DFT results

r2SCAN meta-GGA predicts that Sn2Sc2Ca2O (I4/mmm) has an absorptive part of the interband relative permittivity at 0.5 eV of 13, an absorptive part of the interband relative permittivity at 0.75 eV of 16, an absorptive part of the interband relative permittivity at 1 eV of 13, an absorptive part of the interband relative permittivity at 1.25 eV of 12, an absorptive part of the interband relative permittivity at 1.5 eV of 13 and an absorptive part of the interband relative permittivity at 2 eV of 13. r2SCAN meta-GGA predicts that Mn4VSc (R3m) has an absorptive part of the interband relative permittivity at 0.5 eV of 34, an absorptive part of the interband relative permittivity at 0.75 eV of 26, an absorptive part of the interband relative permittivity at 1 eV of 29, an absorptive part of the interband relative permittivity at 1.25 eV of 31, an absorptive part of the interband relative permittivity at 1.5 eV of 30 and an absorptive part of the interband relative permittivity at 2 eV of 27. r2SCAN meta-GGA gives Pt5Mg2B (I4mm) an absorptive part of the interband relative permittivity at 3 eV of 12 and an absorptive part of the interband relative permittivity at 5 eV of 5.7. r2SCAN meta-GGA gives Rh2ZrMg (P4/mmm) an absorptive part of the interband relative permittivity at 3 eV of 11 and an absorptive part of the interband relative permittivity at 5 eV of 13. r2SCAN meta-GGA gives Ca2AuSn3 (Fmmm) an absorptive part of the interband relative permittivity at 3 eV of 15 and an absorptive part of the interband relative permittivity at 5 eV of 6.1. r2SCAN meta-GGA gives Zn2Rh4VHf (P4/mmm) an absorptive part of the interband relative permittivity at 0.5 eV of 55, an absorptive part of the interband relative permittivity at 0.75 eV of 40, an absorptive part of the interband relative permittivity at 1 eV of 32, an absorptive part of the interband relative permittivity at 1.25 eV of 31, an absorptive part of the interband relative permittivity at 1.5 eV of 28 and an absorptive part of the interband relative permittivity at 2 eV of 19. r2SCAN meta-GGA predicts that CaIrSb (Pnma) has an absorptive part of the interband relative permittivity at 0.5 eV of 61, an absorptive part of the interband relative permittivity at 0.75 eV of 37, an absorptive part of the interband relative permittivity at 1 eV of 26, an absorptive part of the interband relative permittivity at 1.25 eV of 18, an absorptive part of the interband relative permittivity at 1.5 eV of 14 and an absorptive part of the interband relative permittivity at 2 eV of 8.8. r2SCAN meta-GGA predicts that Lu2Pt (Pnma) has an absorptive part of the interband relative permittivity at 3 eV of 8.4 and an absorptive part of the interband relative permittivity at 5 eV of 8.6. r2SCAN meta-GGA gives InBa (I4/mmm) an absorptive part of the interband relative permittivity at 3 eV of 10 and an absorptive part of the interband relative permittivity at 5 eV of 4.7. r2SCAN meta-GGA gives Zn4ZrSr (P6/mmm) an absorptive part of the interband relative permittivity at 0.5 eV of 17, an absorptive part of the interband relative permittivity at 0.75 eV of 21, an absorptive part of the interband relative permittivity at 1 eV of 15, an absorptive part of the interband relative permittivity at 1.25 eV of 16, an absorptive part of the interband relative permittivity at 1.5 eV of 19 and an absorptive part of the interband relative permittivity at 2 eV of 19. r2SCAN meta-GGA predicts that Au8Ag2Mg (C2/m) has an absorptive part of the interband relative permittivity at 0.5 eV of 114, an absorptive part of the interband relative permittivity at 0.75 eV of 67, an absorptive part of the interband relative permittivity at 1 eV of 31, an absorptive part of the interband relative permittivity at 1.25 eV of 14, an absorptive part of the interband relative permittivity at 1.5 eV of 7.7 and an absorptive part of the interband relative permittivity at 2 eV of 3.5. r2SCAN meta-GGA gives Nb2Se (C2/m) an absorptive part of the interband relative permittivity at 0.5 eV of 81, an absorptive part of the interband relative permittivity at 0.75 eV of 52, an absorptive part of the interband relative permittivity at 1 eV of 40, an absorptive part of the interband relative permittivity at 1.25 eV of 33, an absorptive part of the interband relative permittivity at 1.5 eV of 28 and an absorptive part of the interband relative permittivity at 2 eV of 21. r2SCAN+rVV10 gives La6As2Te3S (C2/m) an absorptive part of the interband relative permittivity at 3 eV of 5.4 and an absorptive part of the interband relative permittivity at 5 eV of 8.3. r2SCAN meta-GGA predicts that Ga5CoEr (P4/mmm) has an absorptive part of the interband relative permittivity at 3 eV of 23 and an absorptive part of the interband relative permittivity at 5 eV of 8.0. r2SCAN meta-GGA gives Nb2TaC2 (R-3m) an absorptive part of the interband relative permittivity at 3 eV of 14 and an absorptive part of the interband relative permittivity at 5 eV of 11. r2SCAN meta-GGA gives Al5Ag6Mg (Cmmm) an absorptive part of the interband relative permittivity at 3 eV of 11 and an absorptive part of the interband relative permittivity at 5 eV of 2.7. r2SCAN+rVV10 predicts that Bi3Y4Se (Cmmm) has an absorptive part of the interband relative permittivity at 3 eV of 12 and an absorptive part of the interband relative permittivity at 5 eV of 9.2. r2SCAN meta-GGA gives Zn2Cu3Ca2 (C2/m) an absorptive part of the interband relative permittivity at 0.5 eV of 70, an absorptive part of the interband relative permittivity at 0.75 eV of 49, an absorptive part of the interband relative permittivity at 1 eV of 35, an absorptive part of the interband relative permittivity at 1.25 eV of 20, an absorptive part of the interband relative permittivity at 1.5 eV of 11 and an absorptive part of the interband relative permittivity at 2 eV of 6.7. r2SCAN meta-GGA predicts that NiZnSi (Pnma) has an absorptive part of the interband relative permittivity at 3 eV of 17 and an absorptive part of the interband relative permittivity at 5 eV of 11. r2SCAN meta-GGA predicts that AlAuAgMg (F-43m) has an absorptive part of the interband relative permittivity at 0.5 eV of 46, an absorptive part of the interband relative permittivity at 0.75 eV of 22, an absorptive part of the interband relative permittivity at 1 eV of 7.8, an absorptive part of the interband relative permittivity at 1.25 eV of 5.4, an absorptive part of the interband relative permittivity at 1.5 eV of 8.1 and an absorptive part of the interband relative permittivity at 2 eV of 31. r2SCAN meta-GGA gives ZnAu2Sr (Pnma) an absorptive part of the interband relative permittivity at 0.5 eV of 70, an absorptive part of the interband relative permittivity at 0.75 eV of 41, an absorptive part of the interband relative permittivity at 1 eV of 26, an absorptive part of the interband relative permittivity at 1.25 eV of 20, an absorptive part of the interband relative permittivity at 1.5 eV of 17 and an absorptive part of the interband relative permittivity at 2 eV of 14. r2SCAN meta-GGA predicts that RuNbTa6 (I4/mmm) has an absorptive part of the interband relative permittivity at 0.5 eV of 79, an absorptive part of the interband relative permittivity at 0.75 eV of 52, an absorptive part of the interband relative permittivity at 1 eV of 37, an absorptive part of the interband relative permittivity at 1.25 eV of 32, an absorptive part of the interband relative permittivity at 1.5 eV of 28 and an absorptive part of the interband relative permittivity at 2 eV of 22. r2SCAN meta-GGA gives NiZrHf (Cm) an absorptive part of the interband relative permittivity at 0.5 eV of 66, an absorptive part of the interband relative permittivity at 0.75 eV of 50, an absorptive part of the interband relative permittivity at 1 eV of 42, an absorptive part of the interband relative permittivity at 1.25 eV of 34, an absorptive part of the interband relative permittivity at 1.5 eV of 33 and an absorptive part of the interband relative permittivity at 2 eV of 24. r2SCAN meta-GGA predicts that Ni3Zr2 (Cmce) has an absorptive part of the interband relative permittivity at 0.5 eV of 78, an absorptive part of the interband relative permittivity at 0.75 eV of 54, an absorptive part of the interband relative permittivity at 1 eV of 49, an absorptive part of the interband relative permittivity at 1.25 eV of 42, an absorptive part of the interband relative permittivity at 1.5 eV of 37 and an absorptive part of the interband relative permittivity at 2 eV of 29. r2SCAN meta-GGA predicts that AlGaPdRh (P4mm) has an absorptive part of the interband relative permittivity at 3 eV of 10 and an absorptive part of the interband relative permittivity at 5 eV of 6.4. r2SCAN meta-GGA predicts that Sn4ZnIr3Ba2 (P-4m2) has an absorptive part of the interband relative permittivity at 0.5 eV of 78, an absorptive part of the interband relative permittivity at 0.75 eV of 40, an absorptive part of the interband relative permittivity at 1 eV of 25, an absorptive part of the interband relative permittivity at 1.25 eV of 22, an absorptive part of the interband relative permittivity at 1.5 eV of 20 and an absorptive part of the interband relative permittivity at 2 eV of 17. r2SCAN meta-GGA gives BiGa4Mg5 (P4/mmm) an absorptive part of the interband relative permittivity at 3 eV of 14 and an absorptive part of the interband relative permittivity at 5 eV of 2.7. r2SCAN meta-GGA gives Ni2Ca3Si3 (Cmcm) an absorptive part of the interband relative permittivity at 0.5 eV of 50, an absorptive part of the interband relative permittivity at 0.75 eV of 25, an absorptive part of the interband relative permittivity at 1 eV of 21, an absorptive part of the interband relative permittivity at 1.25 eV of 17, an absorptive part of the interband relative permittivity at 1.5 eV of 14 and an absorptive part of the interband relative permittivity at 2 eV of 11. r2SCAN meta-GGA predicts that Co2YBP (I4mm) has an absorptive part of the interband relative permittivity at 0.5 eV of 28, an absorptive part of the interband relative permittivity at 0.75 eV of 26, an absorptive part of the interband relative permittivity at 1 eV of 30, an absorptive part of the interband relative permittivity at 1.25 eV of 23, an absorptive part of the interband relative permittivity at 1.5 eV of 18 and an absorptive part of the interband relative permittivity at 2 eV of 19. r2SCAN meta-GGA predicts that Au3Ca2 (Cmcm) has an absorptive part of the interband relative permittivity at 0.5 eV of 44, an absorptive part of the interband relative permittivity at 0.75 eV of 25, an absorptive part of the interband relative permittivity at 1 eV of 15, an absorptive part of the interband relative permittivity at 1.25 eV of 14, an absorptive part of the interband relative permittivity at 1.5 eV of 18 and an absorptive part of the interband relative permittivity at 2 eV of 9.8. r2SCAN meta-GGA gives Ca2Au2In3Ga (Cm) an absorptive part of the interband relative permittivity at 3 eV of 14 and an absorptive part of the interband relative permittivity at 5 eV of 4.5. r2SCAN meta-GGA gives Cr4ZrSc (I-4m2) an absorptive part of the interband relative permittivity at 0.5 eV of 52, an absorptive part of the interband relative permittivity at 0.75 eV of 45, an absorptive part of the interband relative permittivity at 1 eV of 34, an absorptive part of the interband relative permittivity at 1.25 eV of 24, an absorptive part of the interband relative permittivity at 1.5 eV of 22 and an absorptive part of the interband relative permittivity at 2 eV of 22.